Calculations on the (101) surface of Sc2O (space group I41/amd, no. 141) (11.9 Å film) with DFT (PBEsol) yield a density of states within about 0.2 eV of the Fermi level of 0.965 states/eV per atom. Calculations on the (0001) surface of Co9NbTa2 (space group R-3m, no. 166) (6.2 Å film) with DFT (PBEsol) yield a density of states within about 0.2 eV of the Fermi level of 1.044 states/eV per atom, a spin polarisation near the Fermi level of -66.92 % and a largest spin moment on one atom of 0.985 μB. Calculations on the (10-10) surface of Ga3RhCa3Ge2 (space group P-62m, no. 189) (17.8 Å film) with HSE06 hybrid DFT yield a density of states within about 0.2 eV of the Fermi level of 0.482 states/eV per atom. Calculations on the (101) surface of TaTi (space group P4/mmm, no. 123) (10.3 Å film) with DFT (PBEsol) yield a density of states within about 0.2 eV of the Fermi level of 1.568 states/eV per atom.